DFT results

When a surface Al atom (bonded to F and 3 O, and to N of the adsorbate; 1.5 Å below the adsorbate-free surface's top heavy atom) beside intact adsorbed SiMe3(NMe2) on amorphous Al2O3 with 7.2 F per nm² (coverage 0.90 per nm²) is calculated with PBEsol ΔSCF on r²SCAN+rVV10 geometries (remark: its lab check passed, but had no case like this; one small patch, and a learned potential made the glass; the surface is metastable, as it has a lower form; a bond of the surface opens), the Al 2p3/2 relative binding energy (substrate line set to zero) is 0.47 eV.